Simulation summary

the product complex of the gas-phase silylation TaCp(CO)4 + SiH4 → Ta(SiH3)(CO)4 + CpH, singlet / ωB97X-D3(BJ) / entropy difference ΔS vs. free reactants (298 K, 1 bar) -144.9 J/(mol K) / Hirshfeld charge of the first reactant fragment 0.11 e
an intermediate of the gas-phase ligand exchange Pt(acac)2 + Al(CH3)2Cl → Pt(acac)Cl + Al(acac)(CH3)2, singlet, with both the old and the new bonds; acac: acetylacetonate / ωB97X-D3(BJ) / entropy difference ΔS vs. free reactants (298 K, 1 bar) -174.7 J/(mol K) / Hirshfeld charge of the first reactant fragment 0.16 e
the product complex of the gas-phase ligand exchange Zr(CH3)F3 + Al(CH3)3 → Zr(CH3)2F2 + Al(CH3)2F, singlet / ωB97X-D3(BJ) / entropy difference ΔS vs. free reactants (298 K, 1 bar) -156.7 J/(mol K) / length of the additional F-Al bond between the two reactants 1.83 Å / Mayer bond order of the additional F–Al bond between the two reactants 0.56 / Hirshfeld charge of the first reactant fragment -0.01 e
reactant complex of the gas-phase addition Nb((CH3)3CN)(N(CH3)2)3 + BCl3 → Nb(BCl2NC(CH3)3)(N(CH3)2)3Cl, singlet state / ωB97X-D3(BJ) / entropy difference ΔS vs. free reactants (298 K, 1 bar) -205.6 J/(mol K) / length of the additional Nb-Cl bond between the two reactants 2.90 Å / Mayer bond order of the additional Nb–Cl bond between the two reactants 0.33 / length of the additional N-B bond between the two reactants 1.53 Å / Mayer bond order of the additional N–B bond between the two reactants 0.95 / Hirshfeld charge of the first reactant fragment 0.20 e
the reactant complex of the gas-phase protolysis HfI4 + HCOOH → Hf(HCOO)I3 + HI, singlet / ωB97X-D3(BJ) / entropy difference ΔS vs. free reactants (298 K, 1 bar) -149.1 J/(mol K) / Hirshfeld charge of the first reactant fragment -0.19 e
the reactant complex of the gas-phase oxidative addition Rh(Me-amd)(CO)2 + SiH2Cl2 → Rh(Me-amd)(SiH2Cl)Cl(CO)2, singlet; Me-amd: N,N'-dimethylacetamidinate / ωB97X-D3(BJ) / entropy difference ΔS vs. free reactants (298 K, 1 bar) -167.6 J/(mol K) / Hirshfeld charge of the first reactant fragment 0.12 e
reactant complex of the gas-phase protolysis NbH3Cp2 + HCl → NbH3CpCl + CpH, singlet state / ωB97X-D3(BJ) / entropy difference ΔS vs. free reactants (298 K, 1 bar) -128.3 J/(mol K) / Hirshfeld charge of the first reactant fragment 0.07 e
intermediate of the gas-phase ligand exchange Mo(CH2CHCH2)Cp(CO)2 + AlH(CH3)2 → MoHCp(CO)2 + Al(CH2CHCH2)(CH3)2, in the singlet state, with the new bonds and those yet to be cleaved / ωB97X-D3(BJ) / entropy difference ΔS vs. free reactants (298 K, 1 bar) -182.6 J/(mol K) / length of the additional Mo-Al bond between the two reactants 3.27 Å / Mayer bond order of the additional Mo–Al bond between the two reactants 0.17 / Hirshfeld charge of the first reactant fragment 0.15 e
reactant-side complex (gas-phase ligand exchange, SnHCl + BH3 → SnH2 + BH2Cl), singlet state / ωB97X-D3(BJ) / entropy difference ΔS vs. free reactants (298 K, 1 bar) -142.6 J/(mol K) / length of the additional Sn-B bond between the two reactants 2.40 Å / Mayer bond order of the additional Sn–B bond between the two reactants 0.42 / length of the additional H-B bond between the two reactants 1.28 Å / Mayer bond order of the additional H–B bond between the two reactants 0.63 / Hirshfeld charge of the first reactant fragment 0.23 e
product complex of the vapor-phase ligand redistribution HfH(CH3O)3 + SiH4 → HfH2(CH3O)2 + SiH3OCH3, singlet state / ωB97X-D3(BJ) / entropy difference ΔS vs. free reactants (298 K, 1 bar) -142.7 J/(mol K) / length of the additional Hf-Si bond between the two reactants 3.20 Å / Mayer bond order of the additional Hf–Si bond between the two reactants 0.16 / Hirshfeld charge of the first reactant fragment 0.09 e
reactant complex of the gas-phase protolysis WH2Cp2 + CH3CH2OH → WH2(CH3CH2O)Cp + CpH, singlet state / ωB97X-D3(BJ) / entropy difference ΔS vs. free reactants (298 K, 1 bar) -146.9 J/(mol K) / Hirshfeld charge of the first reactant fragment 0.07 e
reactant complex of the gas-phase abstraction Ti(CH3CH(CH3)O)4 + H → Ti(CH3CH(CH2)O)(CH3CH(CH3)O)3 + H2, S = 1/2 / ωB97X-D3(BJ) / entropy difference ΔS vs. free reactants (298 K, 1 bar) -69.2 J/(mol K) / Hirshfeld charge of the first reactant fragment -0.04 e / fragment spin population of reactant 1 0.07
reactant complex of the gas-phase oxidative addition IrCp + CH3OH → IrH(CH3O)Cp, S = 1 / ωB97X-D3(BJ) / entropy difference ΔS vs. free reactants (298 K, 1 bar) -158.6 J/(mol K) / Hirshfeld charge of the first reactant fragment -0.23 e / fragment spin population of reactant 1 1.93
intermediate of the gas-phase ligand exchange Ru(C2H5)Cp(CO)2 + Al(CH3)3 → Ru(C2H5)(CH3)(CO)2 + Al(CH3)2Cp, in the singlet state, with the new bonds and those yet to be cleaved / ωB97X-D3(BJ) / entropy difference ΔS vs. free reactants (298 K, 1 bar) -211.9 J/(mol K) / length of the additional Ru-Al bond between the two reactants 2.51 Å / Mayer bond order of the additional Ru–Al bond between the two reactants 0.27 / length of the additional Ru-C bond between the two reactants 2.34 Å / Mayer bond order of the additional Ru–C bond between the two reactants 0.41 / Hirshfeld charge of the first reactant fragment 0.01 e
the reactant complex of the gas-phase protolysis PtF6 + PH3 → Pt(PH2)F5 + HF, triplet / ωB97X-D3(BJ) / entropy difference ΔS vs. free reactants (298 K, 1 bar) -114.1 J/(mol K) / length of the additional F-P bond between the two reactants 2.03 Å / Mayer bond order of the additional F–P bond between the two reactants 0.43 / Hirshfeld charge of the first reactant fragment -0.45 e / fragment spin population of reactant 1 1.21
reactant complex of the gas-phase oxidative addition WCp2 + N2H4 → W(NH2)2Cp2, S = 1 / ωB97X-D3(BJ) / entropy difference ΔS vs. free reactants (298 K, 1 bar) -120.9 J/(mol K) / Hirshfeld charge of the first reactant fragment 0.05 e / fragment spin population of reactant 1 1.96